amorphous ternary oxide containing indium and gallium in a mole ratio of 1 to 2, O atom (bonded to 3 Ga; 2.60 Å from the defect) at an O vacancy (charge +2; the missing O was bonded to 1 In and 2 Ga; nearest metals Ga at 1.8 Å, Ga at 2.2 Å, In at 2.7 Å, Ga at 3.5 Å and Ga at 3.5 Å); HSE06 on r2SCAN geometries (remark: such values missed their lab check; a learned potential made the glass; includes a lasting rearrangement of the glass); ¹⁷O NMR quadrupolar coupling parameter C_Q: 6.51 MHz